crystal; case; method; remark; result
a-InGaZnO₄ (low density, 4.75 g/cc); "O atom (bonded to 1 In, 2 Ga and 1 Zn; 2.76 Å from the defect) at an O vacancy holding one H (charge -1; as H on metal; the missing O was bonded to 1 In, 1 Ga and 2 Zn; nearest metals Zn at 1.7 Å, Ga at 2.0 Å, Zn at 2.3 Å, In at 2.5 Å and Zn at 3.2 Å)"; HSE06 on r2SCAN geometries; "such values missed their lab check; a learned potential made the glass; it may ionize in a larger cell; metals trap two of the electrons, and in HSE06 such forms are almost never as stable as charge +1; the sign means little, as η is near 1"; ¹⁷O quadrupole coupling C_Q (eQV_zz/h) 2.42 MHz
non-crystalline In-Zn oxide of metal composition In:Zn = 1:3; "O atom (bonded to 3 In and 1 Zn; 3.45 Å from the defect) at an O vacancy (charge 0; the missing O was bonded to 2 In and 2 Zn; nearest metals Zn at 1.5 Å, In at 1.9 Å, In at 2.4 Å, Zn at 2.6 Å and Zn at 3.0 Å)"; LAK on r2SCAN geometries; "such values missed their lab check; a learned potential made the glass; it may ionize in a larger cell; includes a lasting rearrangement of the glass"; ¹⁷O quadrupole coupling C_Q (eQV_zz/h) 1.60 MHz
amorphous indium gallium zinc oxide with an atomic ratio of In:Ga:Zn = 1:3:6; O atom (bonded to 1 In, 1 Ga and 2 Zn at 1.97 to 2.27 Å), melt-quench model no. 3, without defects; LAK on r2SCAN geometries; "such values missed their lab check; a learned potential made the glass"; ¹⁷O quadrupole coupling C_Q (eQV_zz/h) 1.91 MHz
non-crystalline In-Ga oxide of metal composition In:Ga = 1:2; O atom (bonded to 1 In and 2 Ga at 1.85 to 2.07 Å) (the lower in coupling of 2 such), melt-quench model no. 1, without defects; HSE06 on r2SCAN geometries; "such values missed their lab check; a learned potential made the glass"; ¹⁷O quadrupole coupling C_Q (eQV_zz/h) 4.83 MHz
amorphous indium gallium zinc oxide with an atomic ratio of In:Ga:Zn = 2:1:1; "O atom (bonded to 3 In and 1 Zn; 2.84 Å from the defect) at an O vacancy (charge 0; the missing O was bonded to 4 In; nearest metals In at 1.7 Å, In at 1.9 Å, In at 2.4 Å, In at 2.7 Å and In at 3.6 Å)"; LAK on r2SCAN geometries; "such values missed their lab check; a learned potential made the glass"; ¹⁷O quadrupole coupling C_Q (eQV_zz/h) 2.89 MHz
non-crystalline In-Zn oxide of metal composition In:Zn = 1:1; "O atom (bonded to 3 In and 1 Zn; 4.00 Å from the defect) at an O vacancy (charge +2; the missing O was bonded to 3 In; nearest metals In at 1.9 Å, In at 2.1 Å, In at 2.6 Å, Zn at 2.9 Å and Zn at 3.3 Å)"; r2SCAN; "such values missed their lab check; a learned potential made the glass"; "¹⁷O quadrupole coupling C_Q (eQV_zz/h) -2.11 MHz; EFG asymmetry parameter η 0.55"
amorphous indium gallium zinc oxide with an atomic ratio of In:Ga:Zn = 5:1:3; "O atom (bonded to 3 In; 3.38 Å from the defect) at an O vacancy (charge +2; the missing O was bonded to 3 In; nearest metals In at 2.3 Å, In at 2.6 Å, In at 2.6 Å, Zn at 2.9 Å and In at 2.9 Å)"; r2SCAN; "such values missed their lab check; a learned potential made the glass"; "¹⁷O quadrupole coupling C_Q (eQV_zz/h) 3.88 MHz; EFG asymmetry parameter η 0.40"
amorphous In2O3; "O atom (bonded to 4 In; 3.37 Å from the defect) at interstitial H (charge +1; as a hydroxyl; nearest metals In at 2.9 Å, In at 2.9 Å, In at 2.9 Å, In at 3.1 Å and In at 3.1 Å)"; r2SCAN; "such values missed their lab check; a learned potential made the glass; the sign means little, as η is near 1"; "¹⁷O quadrupole coupling C_Q (eQV_zz/h) 2.38 MHz; EFG asymmetry parameter η 0.95"
amorphous In-Ga oxide (In:Ga = 2:1); O atom (bonded to 3 In and 1 Ga at 1.95 to 2.40 Å), defect-free, quenched sample 1; r2SCAN with semicore states; "such values missed their lab check; a learned potential made the glass; the sign means little, as η is near 1"; ¹⁷O quadrupole coupling C_Q (eQV_zz/h) -2.79 MHz
amorphous In-Ga-Zn oxide (In:Ga:Zn = 3:1:1); "O atom (bonded to 4 In; 2.98 Å from the defect) at an O vacancy (charge 0; the missing O was bonded to 3 In; nearest metals In at 1.9 Å, In at 1.9 Å, In at 2.0 Å, Ga at 3.5 Å and In at 3.8 Å)"; r2SCAN; "such values missed their lab check; a learned potential made the glass"; "¹⁷O quadrupole coupling C_Q (eQV_zz/h) 0.92 MHz; EFG asymmetry parameter η 0.45"
amorphous In-Zn oxide (In:Zn = 1:5); "O atom (bonded to 1 In and 3 Zn; 3.15 Å from the defect) at an O vacancy holding one H (charge +1; as H on metal; the missing O was bonded to 4 Zn; nearest metals Zn at 1.8 Å, Zn at 1.8 Å, Zn at 2.4 Å, Zn at 2.9 Å and Zn at 3.1 Å)"; r2SCAN; "such values missed their lab check; a learned potential made the glass"; "¹⁷O quadrupole coupling C_Q (eQV_zz/h) -2.13 MHz; EFG asymmetry parameter η 0.49"
amorphous In-Ga-Zn oxide (In:Ga:Zn = 2:2:1); O atom (bonded to 2 In and 2 Ga at 1.99 to 2.31 Å), defect-free, quenched sample 5; r2SCAN; "such values missed their lab check; a learned potential made the glass"; "¹⁷O quadrupole coupling C_Q (eQV_zz/h) 1.94 MHz; EFG asymmetry parameter η 0.39"